Computed values

Within r²SCAN with a full core hole, an O atom (of a hydroxyl; neighbours Zn at 1.96 Å (which has 4 O), In at 2.30 Å (6 O), In at 2.30 Å (5 O); H at 0.975 Å; 0.98 Å from the defect) at interstitial H (charge +1; as a hydroxyl; nearest metals In at 2.6 Å, Zn at 2.6 Å, In at 2.7 Å, In at 2.7 Å and In at 3.0 Å) in non-crystalline In-Zn oxide of metal composition In:Zn = 2:1 (broadening = 1 eV, energy calibrated to expt. ZnO peak) (remark: such values missed their lab check; a learned potential made the glass; includes a lasting rearrangement of the glass) is found to have an O K-edge absorption onset at a cross section of 0.25 Mb of 533.32 eV, an O K-edge absorption centroid position in the 528–548 eV window of 539.70 eV, an O K-edge NEXAFS peak position (1st of 4) of 536.0 eV, an E_peak (O K-edge XAS, 2nd of 4 peaks) of 542.0 eV, an O K-edge absorption peak energy (3rd of 4 peaks) of 544.2 eV and a position of the 4th of 4 absorption peaks at the O K edge of 547.2 eV. Within PW6B95-D3(BJ)//ωB97X-D3(BJ), the gas-phase protolysis MoOCl4 + PH3 → MoO(PH2)Cl3 + HCl (remark: the same calculation in ωB97M-V missed its lab check on activation energies) is found to have a ΔH‡ (298 K, singlet path, vs. separated reactants) of 53.9 kJ/mol. A F substitutional on O paired with a N substitutional on O in hexagonal La2O3 (space group P-3m1, No. 164) (q = -1, S = 1/2, at the O site with 6 La neighbors (avg. 2.73 Å) and the O site with 4 La neighbors (avg. 2.39 Å), approximately Cs symmetry) was studied in HSE06 (remark: this charge is never the stable one; the defect's images may have set the spin's place), where its total net spin on fluorine atoms equals 0.01 electrons, its total net spin on lanthanum atoms equals 0.52 electrons, its total net spin on nitrogen atoms equals 0.06 electrons and its total net spin on oxygen atoms equals 0.41 electrons. Within r²SCAN + one-dimensional multiphonon theory with HSE06 coupling, a missing Se atom in 2H-WSe2 (M_tot = 0 μ_B at q = 0, M_tot = 1 μ_B at q = -1) (remark: from an extrapolated curve; such values missed their lab check badly, and real capture can be far faster) is found to have a direct non-radiative multiphonon capture cross-section for electrons at 300 K, defect initially in charge state 0 of 3.1e-15 cm².